an estimate of the branch point (r2SCAN+rVV10) run on trigonal ordered Cs1.5K0.5TeO3 (space group P-3, no. 147) finished: E_CNL − EV = 2.13 eV